First-principles data

ScLa₂SbTe₆ (Cm, #8) was studied in r²SCAN+D3(BJ)-ATM, where its conduction-band effective mass equals 0.72 mₑ. MnCs₂F₂Cl₄ (I4/mmm, #139) was studied in r²SCAN+SOC, where its largest atomic spin magnetic moment equals 2.942 μB and its largest magnitude of the atomic orbital moment μ_L equals 0.000 μB. TiMoSiGe₃ (C2, #5) was studied in r2SCAN, where its cell volume per atom equals 15.0 Å³ per atom. GaAu₂Y₃ (P4/mmm, #123) was studied in HSE03, where its theoretical bandgap energy equals 0.00 eV. Within vdW-DF2, Na2AuF (R-3m) (remark: doubtful: it relaxed to a cell whose proportions differ from the given one's by over 8%) is found to have a D(E) averaged from about 0.2 eV below to about 0.2 eV above E_F of 0.251 states/eV per atom and a Fermi velocity averaged over the Fermi surface of 5.413 10⁵ m/s. Within r2SCAN, Ga₃In₃SbAs₅ (Pmm2, #25) (remark: without LO-TO splitting) is found to have an ω_max(Γ) of 241 1/cm. Within PBEsol+DMFT, TiGe (P-6m2) is found to have a largest persistent d-electron local moment in the paramagnet of 0.905 μB, a largest instantaneous d-shell magnetic moment of 1.771 μB and a mass enhancement m*/m of 1.737. Within HSE06, GaAg₂Ca (R-3m, #166) is found to have an E_form of -0.25 eV per atom. Within HSE06, CaSr₂ (R-3m, #166) is found to have a cell volume per atom of 53.0 Å³ per atom. AlSCl (P3m1, #156) (+1.5% uniaxial strain along [1-100]) was studied in HSE06+D3, where its cell volume per atom equals 24.2 Å³ per atom. ordered Al₀.₇₅In₀.₂₅Te (Pm-3m, #221) was studied in PBEsol, where its E_form equals -0.22 eV per atom. solid hydrogen peroxide (HO) (at 6 GPa) was studied in r²SCAN+D3(BJ), where its lowest zone-centre optic mode frequency (negative when imaginary) equals 126.3 1/cm. Within MS0, Mg3Zn2O5 (C2/m) is found to have a theoretical bandgap energy of 3.03 eV. Al₃Ru₄Ti (P4/mmm, #123) was studied in r2SCAN, where its theoretical bandgap energy equals 0.00 eV. Within WC, Sn₂Se (P6₃/mmc, #194) is found to have a cell volume per atom of 25.6 Å³ per atom. HfRuCoGa (F-43m) was studied in PBEsol (remark: doubtful), where its room-temperature resistivity equals 13.9 μΩ cm. Within HSE06, Ti3Pb (Cmcm) is found to have a D(E) averaged from about 0.4 eV below to about 0.4 eV above E_F of 0.737 states/eV per atom and a largest normal-mode wavenumber at the simulation cell's Brillouin-zone center of 283.9 1/cm. Within HSE12, Al₃ScInN₅ (R3m, #160) is found to have a theoretical bandgap energy of 3.15 eV. Within SevenNet-l3i5 (machine-learned potential), RuW₂Ta (C2/m, #12) is found to have an E_form of -0.10 eV per atom. Ti2InB2 (Cmmm) was studied in PBEsol+DMFT, where its largest persistent d-electron local moment in the paramagnet equals 0.082 μB, its largest instantaneous d-shell magnetic moment equals 1.595 μB and its mass enhancement m*/m equals 1.128. Within r²SCAN+D3(BJ)-ATM+SOC, AgPtW (P4/nmm, #129) is found to have a cell volume per atom of 15.9 Å³ per atom. NaKRbSb (F-43m, #216) was studied in MACE-MPA-0 (machine-learned potential), where its shear modulus (VRH average) equals 4.95 GPa, its E_VRH equals 13.18 GPa, its elastic stiffness constant C11 equals 21.78 GPa, its elastic stiffness constant C12 equals 8.58 GPa, its elastic stiffness constant C44 equals 4.08 GPa and its polycrystalline Poisson's ratio ν (Hill average) equals 0.331. Within r2SCAN, GaCuNi₂ (P4/mmm, #123) is found to have a lowest zone-centre optic mode frequency (negative when imaginary) of 157.7 1/cm. Within r2SCAN, HgCu₂Br₂I₂ (P1, #1) is found to have a theoretical bandgap energy of 0.69 eV.